Q: What does GGA-PBEsol give for AlPd2Sr (No. 59)?
A: The ΔHf is -0.73 eV per atom.

Task: estimate the r²SCAN result for MgSiSbAs (No. 24).
Answer: ΔHf -0.24 eV per atom